Calculated properties

We ran Boltzmann equation in r2SCAN+rVV10 on SiTeS in P21/c and found that its share of the lattice thermal conductivity that is tunnelling between modes at 300 K by the Boltzmann equation in r2SCAN is 2.98 %, its ratio of the best direction's lattice thermal conductivity to the worst's at 300 K by the Boltzmann equation in r2SCAN is 4.06, its lattice thermal conductivity in its worst direction at 300 K by the Boltzmann equation in r2SCAN is 0.79 W/(m K), its mean width of the phonons, as a share of their frequency, at 300 K by the Boltzmann equation in r2SCAN is 1.34 % and its mean lattice thermal conductivity in r2SCAN with dispersion forces at 300 K is 1.9 W/(m K).